r2SCAN-L gives TiMoCu in P4/nmm a mean density of states in a window of roughly ±0.4 eV centred on EF of 0.576 states/eV per atom.
HSE06 gives Sb_Mo in Mo2GaC MAX phase in P6_3/mmc (1-in-16 replacement) (remark: doubtful: it includes the strain energy of another functional's geometry) a ΔE_sub of 4.27 eV.
r2SCAN predicts that Ga_Tl in KTlO2 in R-3m (1-in-13 replacement) has a unit-cell edge length a of 3.418 Å, a unit cell dimension c of 18.30 Å, a mean dopant–neighbour distance over the 6 closest atoms of 2.087 Å and a ΔV_atom/V_atom of -1.817 %.
r2SCAN gives V_Zn⁰ (site 3 of 3) in ordered Mg0.4Zn0.6Se0.6Te0.4 in Cm (supercell of 30 atoms) (remark: doubtful) a total spin moment per cell of 0.499 μ_B and a largest local magnetic moment (spin contribution) of 0.108 μ_B.